DFT results

Q: What does PBEsol give for Rb2AsPS4 (P1)?
A: The Hill shear modulus is 5.48 GPa, the Young's modulus (Voigt–Reuss–Hill average) is 14.33 GPa, the highest zone-center phonon frequency of the computed cell is 538.1 cm^-1, the excess enthalpy over a mechanical mixture of Cc RbAsS2 and Cc RbPS2 is -1.955 meV atom⁻¹, the polycrystalline Poisson's ratio ν (Hill average) is 0.308 and the speed of sound (longitudinal, polycrystalline) is 2.681 km s⁻¹.

Q: What does BLYP give for Hg2 Pb3 Se2 Te3 (R3m, rhombohedral) (remark: doubtful: it includes the strain energy of another functional's geometry)?
A: The ΔHf is -0.40 eV/atom.

Q: What does PBEsol give for Hf1 Nb1 Sn1 (I4/mmm, tetragonal)?
A: The D(E) averaged from about 0.2 eV below to about 0.2 eV above EF is 0.514 states/eV per atom, the Hill shear modulus is 38.45 GPa, the Young's modulus (Voigt–Reuss–Hill average) is 105.5 GPa, the C11 is 152.9 GPa, the C12 is 139.2 GPa and the C13 is 102.8 GPa.

Task: estimate the PBEsol result for Ca1 Cu2 Sn2 (C2/m, monoclinic).
Answer: D(E) averaged from about 0.2 eV below to about 0.2 eV above EF 0.365 states/eV per atom, Hill shear modulus 30.58 GPa, Young's modulus (Voigt–Reuss–Hill average) 80.12 GPa, polycrystalline Poisson's ratio ν (Hill average) 0.310, speed of sound (longitudinal, polycrystalline) 4.132 km s⁻¹ and polycrystalline shear wave velocity 2.169 km s⁻¹

Q: What does r2SCAN give for YSeH (P63/mmc)?
A: The ΔHf is -1.65 eV/atom.

Q: What does r2SCAN give for Co5 Ta1 (Cmmm, orthorhombic) (on the lattice of TaRh5)?
A: The D(E) averaged from about 0.2 eV below to about 0.2 eV above EF is 0.886 states/eV per atom, the electron spin polarization in an energy window around EF is -17.39 % and the maximum site-projected spin moment is 1.896 μB.

Q: What does PBEsol give for GaAlAsSb (Pmm2)?
A: The wavenumber of the lowest-lying optical phonon at the Brillouin zone centre (negative if imaginary) is 64.25 cm^-1, the lattice thermal conductivity (κxx + κyy + κzz)/3 at 300 K is 29.13 W/m-K and the κl,avg (300 K, no isotope scattering) is 29.55 W/m-K.

Q: What does PBEsol give for lutetium niobate (Cmc21, orthorhombic)?
A: The cell volume per atom is 12.9 Å3/atom.

Task: estimate the PBEsol result for CaAg2S2 (P-3m1).
Answer: wavenumber of the lowest-lying optical phonon at the Brillouin zone centre (negative if imaginary) 79.05 cm^-1

Task: estimate the MACE-MPA-0 (machine-learned potential) result for L21 ZrRu2Sn (+1% biaxial strain in the (001) plane).
Answer: cell volume per atom 17.0 Å3/atom

Q: What does RPA@r²SCAN give for C2 Si1 V1 (R3m, rhombohedral)?
A: The ΔHf is 0.09 eV/atom.

Task: estimate the mBEEF result for N3 Ti2 Zr1 (P4/nmm, tetragonal).
Answer: ΔHf -1.78 eV/atom

Task: estimate the r2SCAN result for Co1 La1 P1 (I41md, tetragonal) (+1.6% biaxial strain in the (001) plane, other dimensions held).
Answer: avg. NN distance rNN 2.534 Å, minimum first-shell distance around Co 2.309 Å and distance from Co to its farthest first-shell neighbor 2.339 Å

Task: estimate the r²SCAN+SOC result for Al3 Pd1 Si2 Y3 (P-62m, hexagonal).
Answer: cell volume per atom 19.4 Å3/atom

Task: estimate the HSE06+D3(BJ) result for Br8 Mg1 Pb2 Zn1 (C2/m, monoclinic) (-1.5% uniaxial strain along [010]).
Answer: calculated VBM–CBM gap 3.34 eV

Task: estimate the r2SCAN result for LiTiNO (Pmmn).
Answer: cell length a 2.962 Å, unit-cell edge length b 4.058 Å, cell parameter along the c axis 6.041 Å, mass density 3.879 g cm⁻³ and avg. NN distance rNN 2.015 Å

Q: What does LDA give for Br1 C3 N1 (P21/m, monoclinic) (remark: doubtful: it relaxed to a cell whose proportions differ from the given one's by over 8%)?
A: The cell volume per atom is 16.6 Å3/atom.

Q: What does PBEsol give for Mn3 Nb2 Ti1 (P4/mmm, tetragonal) (+1% uniaxial strain along [100])?
A: The wavenumber of the lowest-lying optical phonon at the Brillouin zone centre (negative if imaginary) is 97.33 cm^-1.

Task: estimate the PBEsol result for Al3 B1 N2 Sb2 (Cm, monoclinic).
Answer: bulk modulus K 98 GPa

Task: estimate the HSE06 result for HgYOSe (C2).
Answer: calculated VBM–CBM gap 2.10 eV

Task: estimate the r²SCAN+rVV10 result for Sn3S3Se2Te (P3m1).
Answer: cell volume per atom 25.6 Å3/atom

Task: estimate the r2SCAN result for BaAu2GaGe (I-4m2) (-0.75% biaxial strain in the (110) plane).
Answer: cell length a 4.631 Å, cell parameter along the c axis 10.76 Å, mass density 9.697 g cm⁻³, avg. NN distance rNN 2.811 Å, minimum first-shell distance around Ge 2.627 Å and distance from Ge to its farthest first-shell neighbor 2.627 Å

Task: estimate the PBEsol result for Al6 As1 P3 Sb2 (P3m1, trigonal) (-0.5% uniaxial strain along [0001]) (remark: doubtful: the gap is so narrow that the bands may be crossed or inverted).
Answer: calculated VBM–CBM gap 0.04 eV

Q: What does HSE06 give for Ba2 La1 Nb1 O6 (R-3, rhombohedral) (-1.6% biaxial strain in the (0001) plane)?
A: The calculated lowest direct bandgap is 4.750 eV.

Q: What does PBEsol give for Ga1 Ni1 Zn1 (Pmmm, orthorhombic)?
A: The polycrystalline shear wave velocity is 2.769 km s⁻¹ and the ΘD (elastic) is 376.4 K.

Task: estimate the r2SCAN result for Au2CdSiS4 (Pmn21).
Answer: static relative permittivity 11.9

Q: What does PBEsol give for Mg1 Ti5 (P-6m2, hexagonal)?
A: The wavenumber of the lowest-lying optical phonon at the Brillouin zone centre (negative if imaginary) is 41.18 cm^-1.

Task: estimate the SevenNet-l3i5 (machine-learned potential) result for ZrMo3Ga2C2 (P3m1).
Answer: ΔHf -0.31 eV/atom

Task: estimate the r2SCAN result for Mg2As2O7 (C2/m) (at 15 GPa).
Answer: wavenumber of the lowest-lying optical phonon at the Brillouin zone centre (negative if imaginary) -119.1 cm^-1

Q: What does SevenNet-0 (machine-learned potential) give for Au3 In1 Zr4 (P4/mmm, tetragonal)?
A: The Hill shear modulus is 12.39 GPa, the Young's modulus (Voigt–Reuss–Hill average) is 35.89 GPa, the C11 is 128.7 GPa, the C12 is 95.11 GPa, the C13 is 115.5 GPa and the C33 is 174.0 GPa.

Q: What does r2SCAN give for Cu6In2N (Fm-3m) (remark: doubtful)?
A: The D(E) averaged from about 0.2 eV below to about 0.2 eV above EF is 0.462 states/eV per atom.

Task: estimate the PBEsol result for Cr2InB2 (Cmmm) (+4.5% uniaxial strain along [010]).
Answer: cell volume per atom 10.8 Å3/atom